Simulation summary

Within PBE, Al2Fe4Tb (P42/mnm) is found to have an E_form of -0.15 eV per atom.
Within SevenNet-l3i5 (machine-learned potential), Hf2LaNaO6 (Fm-3m) is found to have an E_form of -3.18 eV per atom.
Within PET-OMAD-S (machine-learned potential), Zn4CsAs3 (P4/mmm) is found to have an E_form of -0.28 eV per atom.
WTaS4 (P-6m2) was studied in MACE-MPA-0 (machine-learned potential) (remark: doubtful: it includes the strain energy of another functional's geometry), where its E_form equals -0.90 eV per atom.